{"compound": "tris(dimethylamino)silane on bare palladium (111)", "system": "coverage 0.95 per nm², reacted: split into SiC6H18N3 (on Pd) and H (on Pd), 1 Si-H bond opened", "method": "vdW-DF2", "remark": "the same calculation in r2SCAN+rVV10 missed its lab check; other products may be lower", "ΔE_ads, reactive, from the gas phase (exothermic < 0) [eV]": -1.37}
{"compound": "F-substituted OH/Si(111) (one OH atop each outermost Si, 5.2 OH per nm² replaced)", "system": "1.15 nm² supercell", "method": "r²SCAN+rVV10", "mean atoms-in-molecules (AIM) charge by Bader partitioning for added F with Si coordination number 1 [e]": -0.87, "d(F-Si), mean for added F bonded to 1 Si [angstrom]": 1.609}
{"compound": "reaction TiCpCl3* → TiCl3* + (Cp)* on Al-terminated Al3Ti(110) precovered with 2.9 CH3CH(CH2)CH3 per nm²", "system": "supercell area of 1.4 nm²", "method": "rev-vdW-DF2", "remark": "this method missed its lab check on clean surfaces' barriers; the program warned about an electronic state; the barrier may be too high, as the path starts above the reactants' lowest state; the layer rearranges into a higher form than its reference, and a lower one may exist; the search may have missed a lower arrangement of the layer", "activation barrier relative to the adsorbed reactant [eV]": 1.72}
{"compound": "aqueous HF plus H3PO4 cleavage of the Si-O bond at Si(OH)2-O in the strained SiO2 ring model Si(OH)2O(SiH2O)", "system": "associative reaction path, 1 M etchant as a preformed complex, 3 added explicit waters", "method": "LC-ωPBE-D3(BJ)/SMD//B3LYP-D4", "remark": "this method missed its lab check; the change with temperature is unreliable", "log10(k_Eyring/s⁻¹) per bond at 80 °C with 1 mol/L pre-associated etchant": 8.0, "log10(k_Eyring/s⁻¹) per bond at 160 °C with 1 mol/L pre-associated etchant": 7.1}
{"compound": "F adsorbed on clean GaAs(110), coverage 8.9 nm⁻²", "system": "reaction HF(g) → F(surface) + 1/2 H2(g), 1.35 nm² supercell", "method": "RPBE//r²SCAN+rVV10", "remark": "r2SCAN+rVV10 missed its lab check on metals; a rebuilt layer, which a real surface needn't reach", "mean energy of reaction for building up this coverage from zero [eV]": -0.36}
{"compound": "gaseous ZnCpCl", "system": "name: chloro(cyclopentadienyl)zinc", "method": "binary-encounter-Bethe (BEB) theory on G0W0 levels//ωB97X-D3(BJ)", "remark": "not checked against measurements", "incident electron energy at maximum ionization cross section [eV]": 77}
{"compound": "amorphous phase of In-Ga-Zn-O with 1:2:1 cation stoichiometry", "system": "O atom (bonded to 1 In and 2 Ga; 2.87 Å from the defect) at an O vacancy holding one H (charge +1; as H on metal; the missing O was bonded to 2 Ga and 1 Zn; nearest metals Ga at 1.7 Å, Zn at 2.2 Å, Ga at 2.9 Å, Ga at 3.0 Å and Zn at 3.3 Å)", "method": "LAK on r²SCAN geometries", "remark": "such values missed their lab check; a learned potential made the glass; includes a lasting rearrangement of the glass", "¹⁷O quadrupole coupling C_Q (eQV_zz/h) [MHz]": 4.69}
{"compound": "gas-phase dissociative electron attachment e⁻ + La(OH)(OEt)2 → La(OEt)2⁻ + OH", "method": "CCSD(T)//ωB97X-D3(BJ)", "remark": "not checked against measurements", "thermochemical threshold at 0 K [eV]": 4.34}
{"compound": "rutile titanium dioxide", "space_group": "P4_2/mnm, #136", "system": "mercury dopant on a titanium site (Hg_Ti), μ_tot(q = +2) = 0 μB, μ_tot(q = +1) = 1 μB", "method": "DD-r²SCAN", "remark": "one charge is never the lowest (negative U); depends on the cell's size", "(2+/+) charge transition level above the VBM [eV]": 0.95, "(2+/+) charge transition level below the CBM [eV]": 2.53}
{"compound": "H diffusion along the Σ7 (321)[-111] symmetric tilt grain boundary in bcc Mo", "method": "PBEsol", "remark": "the same calculation in r2SCAN missed its lab check", "interstitial H migration energy along [-111] [eV]": 0.19, "interstitial H migration energy along [1-45] [eV]": 1.01}
{"compound": "amorphous In-Ga-Zn oxide (In:Ga:Zn = 5:1:6)", "system": "O atom (bonded to 2 In and 1 Zn at 1.94 to 2.18 Å), defect-free, quenched sample 5", "method": "r2SCAN", "remark": "such values missed their lab check; a learned potential made the glass", "¹⁷O quadrupole coupling C_Q (eQV_zz/h) [MHz]": 3.07, "asymmetry parameter η of the electric field gradient tensor": 0.83}
{"compound": "aqueous oxidation of the Si-Si bond of SiF3-SiH2CH3 (a cluster model of carbon-doped silicon) by H2O2", "system": "3 extra explicit H2O, [etchant] = 1 M, multistep oxidation pathway", "method": "ωB97M-V/C-PCM//B3LYP-D4", "remark": "this method missed its lab check", "ΔG‡ at 25 °C (maximum rise in G from the reactants or any prior minimum) [kJ/mol]": 83.1, "log10 of the Eyring rate constant per bond (s⁻¹) at 25 °C and 1 M etchant": -1.8}
{"compound": "sublimation Al2(CH2SiMe3)4(OiPr)2(s) → Al2(CH2SiMe3)4(OiPr)2(g) (CH2SiMe3 has SMILES C[Si](C)(C)[CH2-])", "system": "hypothetical molecular crystal built by substitution into the In analogue's structure, P-1, 2 f.u. per primitive cell", "method": "r²SCAN+rVV10//rev-vdW-DF2", "remark": "the same calculation in rev-vdW-DF2 missed its lab check on differences between like compounds", "ΔE_sub (static, no vibrations) [kJ/mol]": 155.6, "ΔH_subl at 298 K (est., static energy less 2RT) [kJ/mol]": 150.7}
{"compound": "zinc telluride (ZnTe)", "system": "erbium dopant on a zinc site (Er_Zn)", "method": "HSE06", "remark": "this method missed its lab check", "lowest thermodynamically stable charge state [e]": -1}
{"compound": "OH⁻-induced splitting of In(OH)2(H2O)-AsH2 (InAs model cluster) at its In–As bond under aqueous conditions", "system": "no further explicit waters, etchant at 1 mol/L, hydrolysis", "method": "ωB97M-V/SMD//B3LYP-D4", "remark": "this method missed its lab check; the metal has fewer neighbors than in many solids, so may react far more easily than its film; the metal may hold too few waters; with so few waters the barrier may be far off; ωB97M-V's barriers on metals are below measured ones", "ΔE‡_elec(gas) contribution to ΔG‡ (25 °C) [kJ/mol]": 90.2, "implicit solvation term in ΔG‡ (25 °C) [kJ/mol]": 20.6, "zero-point component ΔE_ZPE of the Gibbs activation energy at 25 °C [kJ/mol]": -5.9, "thermal enthalpy term ΔH‡_therm of the Gibbs energy of activation at 25 °C [kJ/mol]": -0.8, "entropic barrier −TΔS‡ at 25 °C [kJ/mol]": 0.7}
{"compound": "bare Rh(111) surface", "system": "band of the antisymmetric C-H stretch of CH3 bonded to two Rh (one mode per cell) at the reacting site after the step AlMe3 → AlMe2* + Me*, 1.0 nm² surface cell", "method": "r²SCAN+rVV10", "remark": "such values missed their lab check in r2SCAN+rVV10; the product may have lower forms", "harm. freq. [cm^-1]": 3059, "anharmonic wavenumber estimated from a Morse potential [cm^-1]": 2923, "harmonic wavenumber after deuteration (H → D) [cm^-1]": 2267}
{"compound": "antipolar orthorhombic (Pbca) ZrO2 with S on 6.25% of the anion sites", "system": "fully relaxed Zr32O60S4 supercell", "method": "r²SCAN+rVV10", "mean Zr charge state from Bader partitioning, positive for electron loss [e]": 2.65, "mean O charge state from Bader partitioning, positive for electron loss [e]": -1.34, "mean S charge state from Bader partitioning, positive for electron loss [e]": -1.13}
{"compound": "vanadium aluminum carbide (V2AlC)", "space_group": "P6_3/mmc, #194", "system": "chlorine diffusing interstitially, highest-D direction, (001) in-plane", "method": "r²SCAN+rVV10 + harmonic transition-state theory on rescaled r²SCAN geometries and vibrations", "remark": "not checked against measurements; one saddle of the network is mostly a move of host atoms, with an assumed prefactor; most of the impurity would be trapped at vacancies, so a measured diffusivity would be lower", "base-10 logarithm of the diffusivity D (m²/s) at 100 °C": -31.7, "base-10 logarithm of the diffusivity D (m²/s) at 400 °C": -20.3, "base-10 logarithm of the diffusivity D (m²/s) at 800 °C": -15.0, "activation energy for diffusion from the Arrhenius slope at 400 °C [eV]": 1.89, "base-10 logarithm of the Arrhenius prefactor for diffusion in m²/s at 400 °C": -6.1}
{"compound": "a-InZnO (In:Zn = 5:1)", "system": "O atom (bonded to 3 In; to 4 In without the defect; 3.73 Å from the defect) at interstitial H (charge -1; as a hydroxyl; nearest metals In at 2.7 Å, In at 2.7 Å, In at 2.9 Å, In at 3.3 Å and In at 3.3 Å)", "method": "HSE06 on r²SCAN geometries", "remark": "such values missed their lab check; a learned potential made the glass; metals trap two of the electrons, and in HSE06 such forms are almost never as stable as charge +1; includes a lasting rearrangement of the glass", "¹⁷O quadrupole coupling C_Q (eQV_zz/h) [MHz]": 4.89}
{"compound": "reaction PtCl2(CO)2* → PtCl2(CO)* + CO* on Si-terminated PtSi(011) (axes b < a < c) precovered with 3.8 CH3 per nm²", "system": "supercell area of 1.58 nm²", "method": "optB88-vdW//rev-vdW-DF2", "remark": "the same calculation in rev-vdW-DF2 missed its lab check on clean surfaces' barriers; only an estimate, as no saddle converged; further bonds break past the saddle", "E_TS relative to the gas-phase reactant [eV]": -1.60}
{"compound": "NbAl3", "space_group": "I4/mmm", "system": "dissolved Si, rich limits set by the pure elements or spontaneous vacancies, ignoring other compounds", "method": "r2SCAN", "remark": "this method missed its lab check", "equilibrium activation energy for diffusion by the Al vacancy mechanism, relative to its most stable site (Nb-rich limit) [eV]": 2.71, "equilibrium activation energy for diffusion by the Al vacancy mechanism, relative to its most stable site (Al-rich limit) [eV]": 3.35}
{"compound": "cleavage of the Si–Br bond in Si(SiH3)3–Br (a cluster model of halogen-etched silicon) by HF in aqueous solution", "system": "4 additional explicit H₂O, etchant at 1 mol L⁻¹, associative reaction path", "method": "LC-ωPBE-D3(BJ)/SMD//B3LYP-D4", "remark": "this method missed its lab check; no saddle was found, so a constrained structure stands in for it; in ωB97M-V/SMD it lies below a neighboring minimum, so is no barrier from that side", "ΔG‡(TS1) vs. separated reactants (Si–F formation + H transfer, 25 °C) [kJ/mol]": 32.4}
{"compound": "reaction SiH3CH3* → CH3* + SiH3* on Si-terminated TaSi2(10-12) precovered with 7.9 CH3 per nm²", "system": "supercell area of 1.53 nm²", "method": "RPBE//rev-vdW-DF2", "remark": "not checked against measurements; the surface itself rearranges; the layer rearranges into a lower form than its reference; an adsorbed state may be short-lived; the layer rearranges into a higher form than its reference, and a lower one may exist; the layer has a lower arrangement that the search missed", "reaction energy E_rxn, non-interacting separate adsorbates [eV]": 0.63}
{"compound": "the aqueous equilibrium [VO(H2O)5]²⁺ + H2PO4⁻ ⇌ [VO(H2PO4)(H2O)4]⁺ + H2O", "system": "ligand, in any protonation state: phosphate", "method": "r²SCAN-D4/SMD//B3LYP-D4 with no outer waters", "remark": "the same calculation in ωB97M-V/SMD missed its lab check; the method's mean absolute error on like measurements is 10.1 log units", "log₁₀ K_bind (25 °C)": 10.0}
{"compound": "beta-gallium oxide", "space_group": "C2/m, #12", "system": "iridium dopant on a gallium site (Ir_Ga), lowest formation energy configuration for each q", "method": "HSE06", "remark": "not checked against measurements", "(2+/+) charge transition level above the VBM [eV]": 1.07, "pressure coefficient of ε(+2/+1) − E_V [meV/GPa]": -3, "pressure dependence of the (+2/+1) level depth below E_C, d(E_C − E_T)/dP [meV/GPa]": 50}
{"compound": "gaseous Cr(C6H9)(C5H5)(CO)2 (C6H9 has SMILES C1=CCCC[CH-]1)", "system": "of the crystal in space group P21/c, Z = 4 (primitive cell)", "method": "rev-vdW-DF2", "μ [D]": 3.99, "minimum harmonic wave number [cm^-1]": 39, "Cr-C bond length (avg.) [angstrom]": 2.124}
{"compound": "zinc oxide (ZnO)", "system": "silver dopant on a zinc site (Ag_Zn), charge state -1, free-carrier scattering neglected, defect concentration 1 × 10²⁰ cm⁻³", "method": "r²SCAN + T-matrix and Boltzmann transport", "remark": "this method missed its lab check on dopants that give free carriers; the defect's scattering is probably a little low; rough, as an atom is too loosely held to be harmonic", "avg. phonon-defect scattering rate (ΔIFC only, f = 1.5 THz) [ns⁻¹]": 200, "avg. phonon-defect scattering rate (ΔIFC only, f = 2 THz) [ns⁻¹]": 39, "avg. phonon-defect scattering rate (ΔIFC only, f = 3 THz) [ns⁻¹]": 64, "avg. phonon-defect scattering rate (ΔIFC only, f = 4 THz) [ns⁻¹]": 60}
{"compound": "bilayer of PtSSe (Se-Pt-S from the bottom) on PtSSe (S-Pt-Se from the bottom) in AbC AbC stacking", "system": "stacking written from the bottom layer up, anion sites capitalized", "method": "rev-vdW-DF2 with spin-orbit coupling", "remark": "not checked against measurements", "calculated energy band gap [eV]": 0.79}
{"compound": "heavily doped InSb (F-43m) with 3.12% substitution of Sb by Se ([Se] = 4.5×10²⁰ cm⁻³)", "system": "periodically arranged neutral impurities, cell dimensions from r2SCAN+rVV10 for the undoped crystal, no spin-orbit interaction", "method": "HSE06 on r²SCAN geometries", "remark": "this method missed its lab check; the sampled k-points may miss some valleys", "electron conductivity effective mass [mₑ]": 0.172, "unscreened free-carrier plasma energy [eV]": 1.90}
{"compound": "splitting of adsorbed O2 into 2 adsorbed oxygen atoms on the iridium (211) surface bearing 1.6 acetylacetonate groups per square nanometer", "system": "1.82 nm² cell, acac: acetylacetonate", "method": "rev-vdW-DF2", "remark": "this method missed its lab check on clean surfaces' barriers; the layer has a lower arrangement that the search missed; the search may have missed a lower arrangement of the layer; no saddle was found on the path; the clean surface's cell may differ in width", "adsorbate-induced change in the proposed pathway's maximum energy with respect to the clean surface (gas reference) [eV]": 0.07}
{"compound": "α-In2Se3-type monolayer Al2S2Se (S-Al-Se-Al-S, bottom to top)", "system": "relaxation started from the polar configuration with the tetrahedral metal site below the octahedral one", "method": "r²SCAN+rVV10", "remark": "not checked against measurements; another form is lower than the polar one", "thickness d (outermost atomic plane to outermost atomic plane) [angstrom]": 5.99, "middle-anion height above the mean metal plane [angstrom]": 0.331, "P_2D (out of plane, positive upward) [pC/m]": -19.16, "electrostatic potential step ΔV (upper minus lower vacuum) [V]": -2.164}
{"compound": "supported Mg_3 cluster on the θ-TaN(0001) surface with a complete NH layer in the next N positions", "system": "no reaction with the surface", "method": "PBEsol", "remark": "the same calculation in r2SCAN+rVV10 missed its lab check; rests on an intact structure that is metastable against reacting with the surface; an idealized termination", "energy of the heaped or upright form relative to the flat-lying form [eV]": 0.32}